Simulation summary

With GGA-PBEsol, we obtain for a rutile TiO2 supercell (8 formula units) with 4 Ge substituting for Ti (one quasi-random cell, stress-free, space group Cm, the ideal rutile cell's axes a ≤ b, single domain at 0 K and fixed strain) (remark: the same calculation in r2SCAN+rVV10 missed its lab check; the cell is polar, so this may be a frozen ferroelectric's response; undoped rutile TiO2 comes out much too soft) a lowest principal static dielectric constant of 38.8, a principal static dielectric constant ε2 (ε1 ≤ ε2 ≤ ε3) of 44.7 and a largest eigenvalue of the static dielectric tensor of 46.2.
Calculations on polar orthorhombic HfO2 with Ce substituting for 37.5% of the cations (stress-free, one quasi-random Hf20Ce12O64 cell) with r²SCAN (remark: not checked against measurements; the polar phase is strongly distorted) yield a mean high-frequency relative permittivity of 5.54.
With r²SCAN, we obtain for interstitial F in CuAl2 (I4/mcm) (under 1 bar each of HF and H2, if no compound forms) (remark: not checked against measurements) a log10 of the fluorine solubility (atoms per host atom) at 800 °C of -2.9.
With PBEsol ΔSCF on r²SCAN+rVV10 geometries, we obtain for a C atom (in C6H18N3Sn; bonded to 3 H and N; C-N 1.41 Å) of reacted Sn(NMe2)4 (split into C6H18N3Sn (on Ru) and C2H6N (on Ru)) on O(2×2)/Ru(0001) surface with hcp-site O at 1/4 ML coverage (coverage 0.99 per nm²) (remark: not checked against measurements; other products may be lower) a vacuum-referenced C 1s binding-energy shift (using the adsorbate-free surface work function) relative to C bonded to 3 H and N in gaseous Sn(NMe2)4 of -0.65 eV.
Calculations on the S adatom on the clean buckled-dimer Si(100)-p(2×2) surface (coverage 0.85 per nm²) with HSE06-D3//r²SCAN+rVV10 (remark: the same calculation in r2SCAN+rVV10 missed its lab check) yield a ΔE_ads (negative means binding) of -4.90 eV.
With detailed balance with unit sticking on rev-vdW-DF2, we obtain for SiO* on Si-terminated NiSi2(111) (remark: this method missed its lab check on binding energies) a desorption rate constant at 200 °C, log10(k/s⁻¹) of -10.0, a desorption rate constant at 300 °C, log10(k/s⁻¹) of -5.3 and a desorption rate constant at 400 °C, log10(k/s⁻¹) of -2.1.
With TASK, we obtain for an O vacancy with added 2 H near the interface of amorphous SiO2 on amorphous InGaZnO4 (model 2) (0.5 Å into the amorphous InGaZnO4 from interface 1) (remark: one site in one model; the passivant doesn't stay bonded at the defect; a nearby site is lower; a lower state of another sort isn't counted; includes a wider rearrangement of the stack; an unsure charge correction; the same calculation in HSE06 missed its lab check) a thermodynamic transition level ε(+4/+2) relative to the valence band maximum of amorphous InGaZnO4 of 1.00 eV.
Calculations on an O atom (bonded to 4 Zn; to 1 In and 3 Zn without the defect; 2.85 Å from the defect) at interstitial H (charge -1; as a hydroxyl; nearest metals Zn at 2.4 Å, Zn at 2.6 Å, Zn at 2.7 Å, Zn at 2.7 Å and Zn at 2.9 Å) in non-crystalline In-Zn oxide of metal composition In:Zn = 1:1 with r²SCAN (remark: such values missed their lab check; a learned potential made the glass; it may ionize in a larger cell; metals trap two of the electrons, and in HSE06 such forms are almost never as stable as charge +1; includes a lasting rearrangement of the glass) yield an oxygen-17 quadrupolar coupling C_Q of 1.91 MHz and an EFG asymmetry parameter η of 0.81.
With HSE06 (partly with r²SCAN force constants) + T-matrix and Boltzmann transport, we obtain for Ge on Ga's site in ZnInGaO4 (R3m) (ordered model, charge +1, no free-carrier scattering, 1e20 defects/cm³, averaged over directions) (remark: the same calculation in r2SCAN missed its lab check on dopants that give free carriers; the defect's scattering is probably a little low; the real, disordered material conducts heat much less well) a κph at room temperature for a 20 nm phonon-boundary scattering length of 5.76 W m⁻¹ K⁻¹, a κph at room temperature for a 100 nm phonon-boundary scattering length of 10.5 W m⁻¹ K⁻¹ and a κph at room temperature for a 1000 nm phonon-boundary scattering length of 17.8 W m⁻¹ K⁻¹.
Calculations on the surface step SiIOH(ads) → SiOH(ads) + I(ads) on CsCl-structured RuSi(110) with mixed Ru/Si termination with rev-vdW-DF2 (remark: this method missed its lab check) yield a barrier height from the adsorbed reactant to the transition state of 0.07 eV.
With HSE, we obtain for a pair made of substitutional P on the Si site and interstitial H in zinc-blende GeSi (an ordered alloy, charge +1, spin 1/2, about C3v symmetry, nucleus: Si with 4 Ge at 2.36 to 2.40 Å, 2.36 Å from the atom with the most spin, mean of 3 alike) (remark: this charge is never the stable one; the isotropic part lacks core polarization) a ²⁹Si a_iso of 10.5 MHz and a ²⁹Si anisotropic hyperfine parameter b (with A∥ = a + 2b) of -0.92 MHz.
With optB88-vdW//rev-vdW-DF2, we obtain for the elementary step *Co(tmeda)Cl2 + *AlH(CH3)2 → *Co(tmeda)Cl + *AlH(CH3)2Cl on CoAl(110) (Al/Co-terminated) (tmeda: tetramethylethylenediamine) (remark: this method puts whole depositions too far uphill) a ΔE_rxn (species adsorbed separately) of -0.45 eV.
Calculations on intact adsorbed N2H4 on amorphous SiO2 with 4.1 OH groups/nm² (coverage 0.69 per nm²) with r²SCAN on r²SCAN+rVV10 geometries (remark: one small patch, and a learned potential made the glass; the surface is metastable, as it has a lower form) yield a ΔE_vac (adsorbate-covered minus adsorbate-free surface) of -0.13 eV.
Calculations on a single Cu adatom on Cu(110) under 3% of biaxial tension with transition-state theory on RPBE with r²SCAN+rVV10's prefactor (remark: not checked against measurements) yield an adatom hop rate per path along the easy diffusion direction at 25 °C of 2.6e+08 s⁻¹, an adatom hop rate per path along the easy diffusion direction at 100 °C of 1.6e+09 s⁻¹, an adatom hop rate per path along the easy diffusion direction at 250 °C of 1.3e+10 s⁻¹ and an adatom hop rate per path along the easy diffusion direction at 400 °C of 4.1e+10 s⁻¹.
Calculations on Be/Sn co-substituted wurtzite AlN with cation-site fractions of 4.17% Be and 4.17% Sn (stress-free, one quasi-random Al44Be2Sn2N48 cell) with GGA-PBEsol yield a static relative permittivity εr normal to c at constant strain of 8.62 and a clamped static relative permittivity along the c axis of 10.18.
With r²SCAN ΔSCF on r²SCAN+rVV10 geometries, we obtain for a C atom (in C2H5N; bonded to 3 H and N) of reacted Ta(NMe2)5 (split into C8H24N4Ta (on Al and Ru), C2H5N (on Al and Ru) and H (on Ru)) on clean RuAl(110) (coverage 1.00 per nm²) (remark: not checked against measurements; other products may be lower) a C 1s binding energy shift relative to C bonded to 3 H and N in gas-phase Ta(NMe2)5, with the work function of the adsorbate-free surface added of -0.08 eV, an initial-state part of the C 1s shift (relative to C bonded to 3 H and N in gaseous Ta(NMe2)5, after adding the adsorbate-free surface's work function) of 2.29 eV and a final-state (screening) part of the C 1s shift (relative to C bonded to 3 H and N in gaseous Ta(NMe2)5, after adding the adsorbate-free surface's work function) of -2.37 eV.